Calculated properties

| crystal | space group | case | method | remark | work function Φ [eV] |
|---|---|---|---|---|---|
| hafnium molybdenum carbide Hf2Mo2C3 | C2/m, #12 | (110) slab, 9.0 Å thick | r2SCAN meta-GGA | - | 2.9 |
| intermetallic Zr3Sn | - | (001)-cut slab, t ≈ 10 Å, outermost Sn atoms replaced with Al | HSE06 hybrid DFT | - | 4.1 |
| Pd3Al | I4/mcm | (101) surface, 6.7 Å film | DFT (PBEsol) | - | 5.0 |
| TiSnSb | Fddd | (010) surface, 12.1 Å film | r2SCAN meta-GGA | - | 4.1 |
| lanthanum platinum phosphide La3Pt3P2 | - | (001)-cut slab, with a thickness of about 8 Å, orientation given in the ordered crystal's own axes | r2SCAN meta-GGA | - | 3.8 |
| Pd5SnSe2 | I4/mmm | sheet, 2 layers | r²SCAN+D3(BJ) | - | 5.0 |
| IrIn | C2/m | (100) surface, 6.5 Å film | MS-PBEl | doubtful: the cells may differ in a second way, such as a distortion that only some of them made, so their differences needn't come from the stated change | 4.0 |
| scandium hafnium tin carbide Sc3HfSn2C2 | P3m1, #156 | (11-20) slab, 6.7 Å thick | r2SCAN meta-GGA | - | 3.0 |
| manganese aluminum silicide MnAl6Si2 | P-62m, #189 | (10-10) slab, 17.7 Å thick | optB86b-vdW | - | 3.9 |
| TaGa2Al | - | (100) film, about 11 Å thick ({110} on the underlying tetragonal axes) | HISS | - | 4.3 |
| yttrium bismuth selenide Y5Bi4Se | I4/m, #87 | (100) slab, 14.5 Å thick | HSE06 hybrid DFT | - | 3.5 |
| intermetallic Au5Ag(100) surface | Cmmm, #65 | 12.4 Å thick | DFT (PBEsol) | - | 5.0 |
| intermetallic Fe2Co3Pd3(11-20) surface | P3m1, #156 | 5.3 Å thick | HISS | - | 4.5 |
| intermetallic Pt8Sn(100) surface | I4/mmm, #139 | 8.4 Å thick | TASK | - | 4.9 |
| calcium lanthanum cobalt arsenide CaLaCo4As4 | P4/mmm, #123 | (101) slab, 11.1 Å thick | DFT (PBEsol) | - | 4.5 |
| Y3AsS2(10-10) surface | P-3m1, #164 | 10.2 Å thick | SOGGA | - | 3.4 |
| platinum copper germanide Pt2Cu5Ge | Pbam, #55 | (100) slab, 13.1 Å thick | HSE06 hybrid DFT | - | 4.6 |
| CrNiP | Pnma | (010) surface, 7.0 Å film | DFT (PBEsol) | not the ground state | 4.7 |
| CuZnOS | P3m1 | (11-20) surface, 5.0 Å film | DFT (PBEsol) | - | 5.6 |
| intermetallic Ca2MgIn6 | - | (10-10)-cut slab, slab thickness of about 11 Å, indexed in the ordered cell, In atoms nearest the surface replaced with Ga | r2SCAN meta-GGA | - | 3.4 |
| intermetallic ScHfSn(100) surface | P4/nmm, #129 | 10.5 Å thick | r²SCAN+SOC | - | 3.8 |
| Co2Pt | - | (001) film, about 11 Å thick | HISS | doubtful: the run may have ended in a false, metastable or unconverged electronic or spin state | 4.9 |
| scandium nickel aluminum silicide Sc3NiAl3Si2 | P-62m, #189 | (10-10) slab, 17.0 Å thick | DFT-LDA | - | 3.6 |
| HfVGe | P4/nmm | (001) surface, 7.2 Å film | HSE06 hybrid DFT | - | 3.0 |